First-principles data

According to an optimally tuned hybrid with spin-orbit coupling, rhombohedral Cd2Ga2O5 (space group R3m, #160) has a calculated E_gap of 1.89 eV.
At the DFT-r2SCAN level, monoclinic La4Mg3O9 (space group Cc, #9) shows an atomic volume of 14.3 Å³/atom.
At the r²SCAN+U level, monoclinic KV4O9 (space group Pc, #7) shows an atomic volume of 14.2 Å³/atom.
According to DFT-r2SCAN, a monoclinic K2ThTe3(131) slab (space group C2/m, #12) has a surface energy σ of 0.29 J m-2.
At the r²SCAN+rVV10 level, tetragonal In2BiTe (space group I41/amd, #141) shows an atomic volume of 29.8 Å³/atom.
According to DFT-r2SCAN, the (010) surface of Cu2MgSiTe3S (space group Cm) (remark: on (010), next to Cu, Mg and Te) has a DFT-r2SCAN energy of side-by-side H2 dissociation products of 0.26 eV.
At the r²SCAN+rVV10 level, the (10-10) surface of Rb4SrI6 (space group R-3c) shows a surface energy σ of 0.23 J m-2.
At the DFT-HSE06 level, MgAl2O4 spinel (space group Fd-3m, #227) shows a calculated E_gap of 7.26 eV.
According to DFT-r2SCAN, interstitial F in Sc2(CN2)3 (space group R-3c) has a binding energy of a single interstitial F atom of 1.01 eV, a lattice volume expansion due to a single fluorine interstitial of 3.3 Å3 and a net spin moment change of the simulation cell after inserting one fluorine atom of 1 Bohr magnetons.
At the r²SCAN+rVV10 level, tetragonal Ba11In6O3 (space group I4/mcm, #140) shows a density of 5.68 g/cm3, a decomposition energy (negative if stable) of -6 meV atom⁻¹, a crystal binding energy relative to isolated atoms of 3.69 eV/atom and an electronic density of states at the Fermi level N(E_F) of 0.63 per eV per atom.
According to DFT-r2SCAN, orthorhombic ZrAgBe (space group Cmcm, #63) has a density of 7.17 g/cm3, a decomposition energy (negative if stable) of -13 meV atom⁻¹, a crystal binding energy relative to isolated atoms of 4.30 eV/atom and an electronic density of states at the Fermi level N(E_F) of 0.56 per eV per atom.
At the r²SCAN+rVV10 level, rhombohedral Ra3Y4O9 (space group R-3, #148) shows a calculated E_gap of 3.76 eV.
According to DFT-r2SCAN, orthorhombic Ba2PtSi3 (space group Fmmm, #69) has a formation energy per atom of -0.75 eV/atom.
According to r²SCAN+rVV10, Pr12Ni6Cd (space group Im-3) (remark: 4f moments left out) has a net magnetic moment μ of 0.00 μB per atom.
At the derived from HSE06, and from the study of doping limits (r²SCAN, against HSE06's band edges) level, ferroelectric LiNbO3 shows an energy difference between the n-type and p-type doping limits of 2.45 eV.
At the DFT-r2SCAN level, the (10-11) surface of Ag2Ga (space group P-62m) shows a surface energy σ of 0.84 J m-2.